{"formula": "c-Si", "case": "N–Au complex (N_Si–Au_Si), charge -1, Cs symmetry", "xc": "RPBE at r²SCAN's lattice", "average N–Si bond length (3 bonds of the defect N, 64-site supercell, single k-point) [angstrom]": 1.862}